Q: What does rev-vdW-DF2 give for Re2S3Se [P3m1]?
A: The enthalpy of formation is -0.32 eV/atom.

Task: estimate the PBE result for TiMoCo2Si2 [P21/m].
Answer: enthalpy of formation -0.68 eV/atom

Q: What does r2SCAN give for TaW6N7 [R-3] (remark: doubtful: it includes the strain energy of another functional's geometry)?
A: The enthalpy of formation is -0.07 eV/atom.

Task: estimate the revPBE result for SiSn [P-3m1] (remark: doubtful: it includes the strain energy of another functional's geometry).
Answer: enthalpy of formation 0.28 eV/atom